r2SCAN with HSE06 band edges gives a Ti interstitial (Ti_i) in rhombohedral ZnTiF6 (zinc hexafluorotitanate) (#148) (remark: further charges may be stable) a trap level E_t − E_v (0/1+) of 6.29 eV and a trap depth E_c − E_t (0/1+) of 0.25 eV.
r2SCAN with HSE06 band edges predicts that O-site N (N_O) in orthorhombic CdZnO2 (#33) (position 4a, x/a = 0.1, y/b = 0.14, z/c = 0.41) has a trap level E_t − E_v (1-/0) of 1.40 eV and a trap depth E_c − E_t (1-/0) of 0.20 eV.
r2SCAN+rVV10 with HSE06 band edges predicts that Zn vacancy in MgZnSe2 (Pmc21) has a trap level E_t − E_v (2-/1-) of 1.58 eV and a trap depth E_c − E_t (2-/1-) of 1.42 eV.
HSE06 predicts that La-site Pd (Pd_La) in A-type lanthanum oxide (remark: further charges may be stable) has a trap level E_t − E_v (2+/3+) of 0.63 eV, a trap depth E_c − E_t (2+/3+) of 4.65 eV, a trap level E_t − E_v (1+/2+) of 1.21 eV, a trap depth E_c − E_t (1+/2+) of 4.07 eV, a trap level E_t − E_v (1-/1+) of 1.24 eV and a trap depth E_c − E_t (1-/1+) of 4.03 eV.
r2SCAN with HSE06 band edges predicts that N on O's site in BiMgVO5 (P21/c) (site 4e at 0.3 0.57 0.83) has a trap level E_t − E_v (2+/3+) of 0.21 eV, a trap depth E_c − E_t (2+/3+) of 4.19 eV, a trap level E_t − E_v (0/2+) of 1.10 eV, a trap depth E_c − E_t (0/2+) of 3.29 eV, a trap level E_t − E_v (1-/0) of 1.71 eV and a trap depth E_c − E_t (1-/0) of 2.68 eV.
HSE06 predicts that N-site S (S_N) in monoclinic Sr5Ge2N6 (#15) (8f site, fractional coordinates 0.22, 0.07, 0.44) has a trap level E_t − E_v (1-/1+) of 2.10 eV and a trap depth E_c − E_t (1-/1+) of 0.41 eV.
r2SCAN+rVV10 with HSE06 band edges predicts that In vacancy in InAl4Sb5 (Imm2) (remark: further charges may be stable) has a trap level E_t − E_v (3-/2-) of 0.96 eV and a trap depth E_c − E_t (3-/2-) of 0.65 eV.
HSE06 gives P-site Se (Se_P) in monoclinic BaP3 (#12) (8j, frac. coords. 0.08 0.27 0.71) (remark: further charges may be stable) a trap level E_t − E_v (1-/1+) of 0.98 eV and a trap depth E_c − E_t (1-/1+) of 0.19 eV.